Simulation summary

Task: estimate the HSE06 on r²SCAN geometries result for an In atom (bonded to 6 O; 3.94 Å from the defect) at interstitial H (charge -1; as H on metal; nearest metals Ga at 1.6 Å, In at 2.1 Å, Ga at 2.9 Å, Ga at 3.3 Å and Ga at 3.7 Å) in amorphous In-Ga-Zn oxide (In:Ga:Zn = 2:1:1) (remark: such values missed their lab check, which had only other elements; a learned potential made the glass; usually not the lowest form at this charge; includes a lasting rearrangement of the glass).
Answer: quadrupole coupling C_Q of ¹¹⁵In -311 MHz

Q: What does r²SCAN+rVV10 give for the reaction [C4H9S]* + W(CO)6 → [C4H9S]W(CO)5* + CO at a full inhibitor layer of butanethiol (bound by BuSH → C4H9S* + ½ H2; 5.6 per nm²), less one molecule per cell, on clean TiN(100) surface (supercell area of 1.78 nm²) (remark: not checked against measurements; a higher saddle may lie on the way; a structure isn't fully relaxed; an unconfirmed saddle; the reference layer relaxed to a lower form)?
A: The activation barrier (from the adsorbed state) is 3.00 eV.

Task: estimate the DD-RSH-CAM result for a Cl substitutional on O in B-tantalum(V) oxide (C2/c) (Wyckoff position 4e, coordinated by 2 Ta at 1.91 Å on average) (remark: this method missed its lab check on levels).
Answer: emission width at 300 K (hole capture at charge 0) 0.64 eV

Task: estimate the rev-vdW-DF2 result for SiF4 adsorbed on Si-terminated tetragonal MoSi2(112) precovered with 14.5 F per nm² (1.24 nm² cell) (remark: the surface itself rearranges; the layer rearranges into a lower form than its reference; the layer has a lower arrangement that the search missed; may include a further rebuilding of the surface).
Answer: longest F-Si bond length within the adsorbate 1.59 Å

Task: estimate the TASK on r²SCAN geometries result for 4H-SiC (P63mc) with Ga on 2.08% of the Si sites (1.0×10²¹ cm⁻³) (periodic array of neutral dopants, site beside 4 C (hexagonal), at the undoped r2SCAN lattice, site symmetry 3m, no spin-orbit coupling) (remark: not checked against measurements; another form is close in energy, and other methods may prefer it).
Answer: Fermi level below the valence band edge (undoped host with as many holes in jellium) 0.167 eV

Q: What does rev-vdW-DF2 give for breakdown of SiH(CH3)3 already adsorbed on tungsten (110) into SiH(CH3)2* and CH3* (remark: this method missed its lab check; the path may rise further; it probably has a faster way to split; only an estimate, as no saddle converged; a reactant or product has no intact minimum)?
A: The energy of the transition state relative to the gas-phase reactant is -0.92 eV.

Q: What does r²SCAN ΔSCF on r²SCAN+rVV10 geometries give for a C atom (bonded to 3 H and C; one of 2 alike) of intact adsorbed acetone on pristine (010) facet of Pnma NiSi (smallest lattice constant b) (adsorbate coverage of 0.89 per nm²) (remark: its lab check passed, but had no case like this; the thin slab distorts; the surface is metastable, as it has a lower form)?
A: The core-level C 1s binding energy (from the Fermi level, calibrated to one measured line) is 284.22 eV.

Task: estimate the HSE06 result for a Ga vacancy near the interface of Al2O3 on GaN(0001) (4.2-Å depth in GaN relative to interface 2, (000-1) (N-polar) GaN face adjoining Al2O3, bonded to 4 N atoms) (remark: one site in one model; the defect moves or rebonds away from this site; includes a wider rearrangement of the stack; not converged with the cell's size; an unsure charge correction; this method missed its lab check).
Answer: transition level above valence band of GaN (+4/+3) 0.25 eV, transition level below conduction band of GaN (+4/+3) 2.96 eV, transition level above valence band of amorphous Al2O3 (+4/+3) 1.73 eV and transition level below conduction band of amorphous Al2O3 (+4/+3) 3.71 eV

Task: estimate the r²SCAN+rVV10 result for HCl-treated bixbyite Y2O3(111) (bare before treatment, 3.1 HCl/nm² adsorbed) (cell area 1.94 nm²) (remark: a rebuilt layer, which a real surface needn't reach).
Answer: mean Bader charge (added H bonded to 1 O) 0.57 e and mean H-O bond length (added H bonded to 1 O) 0.962 Å

Task: estimate the LAK ΔSCF on r²SCAN geometries result for an O atom (neighbours Ga at 1.85 Å (which has 4 O), Zn at 1.92 Å (4 O), In at 2.14 Å (5 O), Zn at 2.42 Å (3 O); 2.54 Å from the defect) at an O vacancy (charge 0; the missing O was bonded to 1 Ga and 2 Zn; nearest metals Zn at 1.7 Å, Ga at 1.9 Å, Zn at 2.5 Å, Zn at 3.3 Å and Ga at 3.8 Å) in a-InGaZnO4 at a low density of 5.53 g/cm³ (remark: not checked against measurements; a learned potential made the glass; it may ionize in a larger cell).
Answer: core-level O 1s binding-energy shift (relative to its element's mean in the defect-free film) 0.20 eV

Q: What does harmonic transition-state theory on RPBE//rev-vdW-DF2 give for the elementary step CCHCHCHCCC* + * → CCCHCHCCC* + H* on Mo(110) (remark: the barrier may be far too high, as the path may not begin at the reactant's lowest pose)?
A: The log10 of the forward rate constant in s⁻¹ (200 °C) is 7.4, the log10 of the forward rate constant in s⁻¹ (300 °C) is 8.4, the log10 of the forward rate constant in s⁻¹ (400 °C) is 9.1 and the log10 of the backward rate constant in s⁻¹ (300 °C, per site at unit coverages) is 3.7.

Task: estimate the detailed balance with unit sticking on rev-vdW-DF2 result for O2(ads) on Rh(211) (remark: this method missed its lab check on binding energies; some starts fell apart, so it may be short-lived).
Answer: log10 of the desorption rate constant in s⁻¹ (200 °C) -6.6, log10 of the desorption rate constant in s⁻¹ (300 °C) -2.6 and log10 of the desorption rate constant in s⁻¹ (400 °C) 0.2

Task: estimate the scalar-relativistic r²SCAN result for an isolated Be⁰–Au⁰ atom pair (lowest electronic state found, interaction energy divided by the bare nuclear Coulomb repulsion) (remark: not checked against measurements).
Answer: screening function (0.15 Å apart) 0.301, screening function (0.2 Å apart) 0.222, screening function (0.25 Å apart) 0.171, screening function (0.3 Å apart) 0.135, screening function (0.35 Å apart) 0.108 and screening function (0.4 Å apart) 0.0860

Task: estimate the PBEsol on r²SCAN geometries result for an extra Ni atom in hydrogenated amorphous silicon nitride (SiN:H) with 20% H (charge 0, mean over cells' lowest sites) (remark: not checked against measurements; the glass is a bond-switching model; the glass settled further in some cells).
Answer: solution energy (against bulk Ni) 1.02 eV and solution energy (against a free Ni atom) -4.44 eV

Task: estimate the ωB97M-V without VV10//ωB97X-D3(BJ) result for gaseous TiH3(SH) (name: trihydrido(sulfanyl)titanium).
Answer: dipole moment 0.67 D

Q: What does r²SCAN+rVV10 give for the reaction Si3H8(g) + H* → SiH3* + Si2H6(g) (exchange with a surface group; the molecule's Si atom gives one of its own H atoms to the leaving group, and takes the surface's) at a surface Ge atom next to Ge on H-covered Si(001)-2×1 (2.36 nm² cell) (remark: not checked against measurements)?
A: The adsorption energy before reaction (negative if bound) is -0.43 eV, the reaction energy (from the separated reactants to the separated products) is -0.35 eV, the reaction energy (from the separated reactants to the adsorbed products, before desorption) is -0.59 eV and the desorption energy of the gaseous product is 0.24 eV.

Task: estimate the transition-state theory on ωB97M-V//r²SCAN+rVV10 result for the reaction O-H* + AlMe2(OiPr) → O-AlMe(OiPr)* + CH4 (AlMe2(OiPr) = isopropoxodimethylaluminium) at a full inhibitor layer of bis(dimethylamino)dimethylsilane (bound by SiMe2(NMe2)2 + H* → SiC4H12N* + C2H7N; 1.8 per nm²) on amorphous Al2O3 surface with an OH density of 7.2 nm⁻² (1.11 nm² periodic slab, gas held at 10 Pa) (remark: not checked against measurements; one patch of a glass that a learned potential made; the slab has a lower form; with estimated vibrations).
Answer: Arrhenius activation energy of the reaction from the adsorbed state (250 °C) 1.01 eV, log10 of the rate constant of the reaction from the adsorbed state in s⁻¹ (250 °C) 3.4, log10 of the reverse rate constant in s⁻¹ (250 °C) -6.1 and log10 of the reaction probability per collision (250 °C) -0.1

Task: estimate the r²SCAN+rVV10 result for an S atom (in C6H13S; bonded to C, and to 3 Ru of the surface) of reacted HexSH (split into C6H13S (on Ru) and H (on Ru)) on uncovered (0001) face of ruthenium (adsorbate coverage of 0.99 per nm²) (remark: other products may be lower).
Answer: bond length S-C 1.85 Å, shortest bond length S-Ru (to the surface) 2.28 Å, longest bond length S-Ru (to the surface) 2.31 Å and height above the adsorbate-free surface's top heavy atom 1.7 Å

Q: What does HSE06+D3(BJ) give for an O dangling bond (backed by two Al) with added H near the interface of amorphous Al2O3 on monolayer MoS2 (1.7 Å into the amorphous Al2O3 from interface 1) (remark: one site in one model; a lower structure may be missing; not checked against measurements)?
A: The binding energy (positive if bound) relative to a free H atom (charge 0 before and after) is 5.57 eV, the binding energy (positive if bound) relative to a free H atom (Fermi level at the VBM of monolayer MoS2) is 5.57 eV, the binding energy (positive if bound) relative to a free H atom (Fermi level at mid-gap of monolayer MoS2) is 4.65 eV and the binding energy (positive if bound) relative to a free H atom (Fermi level at the CBM of monolayer MoS2) is 3.59 eV.

Q: What does scalar-relativistic LDA give for an isolated pair of neutral Cl and Sn atoms (lowest electronic state found, head-on collision, by centre-of-mass energy) (remark: not checked against measurements)?
A: The distance of closest approach (at 1000 eV) is 0.581 Å and the distance of closest approach (at 3000 eV) is 0.3921 Å.

Q: What does r²SCAN on HSE06 geometries give for substitutional Be in silicon (charge -1, spin 1/2, about C3v symmetry, nucleus: Si with 1 Be at 2.20 Å and 3 Si at 2.35 to 2.37 Å, 3.65 Å from the atom with the most spin, mean of 3 alike) (remark: probably depends on the cell's size)?
A: The net spin on the atom (in its Voronoi cell) is 0.022 electrons.

Q: What does r²SCAN-D4/SMD//B3LYP-D4 give for the aqueous cleavage of the Ge-O bond of GeCl(OH)2-OGeH3 (a cluster model of GeO2) by HF with H3O⁺ (3 further explicit waters, etchant at 1 mol/L, its parts already together, associative path) (remark: this method missed its lab check)?
A: The Gibbs energy of the reactant complex relative to the separated reactants (25 °C) is 21.8 kJ/mol, the Gibbs energy of the first transition state relative to the separated reactants (Ge-F forms and H transfer, 25 °C) is 35.3 kJ/mol, the Gibbs energy of the first intermediate relative to the separated reactants (adduct, 25 °C) is 17.4 kJ/mol, the Gibbs energy of the second intermediate relative to the separated reactants (adduct, 25 °C) is 1.7 kJ/mol, the Gibbs energy of the third transition state relative to the separated reactants (Ge-O breaks, 25 °C) is 26.0 kJ/mol and the Gibbs energy of the product complex relative to the separated reactants (25 °C) is 12.3 kJ/mol.

Task: estimate the ωB97X-D3(BJ) result for gaseous Se(SMe)2⁺ (doublet, cation of: bis(methanethiolato)selenium).
Answer: Hirshfeld charge on the Se atom 0.35 e, Hirshfeld charge on each methanethiolato ligand 0.33 e, Hirshfeld spin population on the Se atom 0.48 and Hirshfeld spin population on each methanethiolato ligand 0.26

Q: What does r²SCAN+rVV10 give for the reaction [C2H3O2]* + RuCpEt(CO)2 → [C2H3O2]Ru(C5H5)Et(CO)* + CO (RuCpEt(CO)2 = dicarbonyl(cyclopentadienyl)(ethyl)ruthenium) at a full inhibitor layer of acetic acid (bound by AcOH + OH* → C2H3O2* + H2O; 0.7 per nm²) on methylated amorphous SiO2 with 2.8 Si-CH3/nm² and 1.4 OH/nm² (model of SiOCH) (supercell area of 1.45 nm²) (remark: an unconfirmed saddle; one patch of a glass that a learned potential made; the slab may have a lower form)?
A: The Bader charge of the reacting O atom at the transition state is -1.21 e, the Bader charge of the reacting Ru atom at the transition state is 0.84 e and the Bader charge of the reacting C atom at the transition state is 1.08 e.